| Crystal | Space group | Case | Functional | Remark | Result |
|---|---|---|---|---|---|
| wurtzite AlN | P63mc | C on N's site next to a vacancy of N, charge -1, spin 1/2, about Cs symmetry, nucleus: Al with 2 N at 1.90 Å and 1 C at 1.92 Å, 3.15 Å from the atom with the most spin | DFT-HSE06 | the isotropic part lacks core polarization | ²⁷Al Fermi contact coupling A_iso 178 MHz; ²⁷Al dipolar hyperfine coupling b (A_∥ = a_iso + 2b) 12.2 MHz |
| a-In-Ga-O (cation ratio In:Ga = 1:1) | - | Ga atom (bonded to 6 O; 3.25 Å from the defect) at an O vacancy holding two H (charge 0; as two H on metals; the missing O was bonded to 1 In and 2 Ga; nearest metals Ga at 1.8 Å, In at 2.1 Å, Ga at 2.9 Å, Ga at 3.0 Å and Ga at 3.3 Å) | DFT-r2SCAN | not checked against measurements; a learned potential made the glass; includes a lasting rearrangement of the glass; with the core hole its sign may differ | initial-state Ga 1s core-level binding energy shift relative to the Ga average in the defect-free film -0.19 eV; initial-state gallium 1s core-electron binding energy minus that of the same atom without the defect -0.10 eV |